We ran RPBE on rescaled r²SCAN geometries on an excess fluorine atom in a-Ta50Si20N30 (no ZPVE, mean of per-cell values) (remark: not checked against measurements; a most stable site has a host atom moved to another place, and a lower one may have been missed; the glass itself settled at a site, which makes this unsure; a learned potential made the glass) and found that its ΔE_sol per atom from F2(g) at the lowest-energy site is -2.77 eV.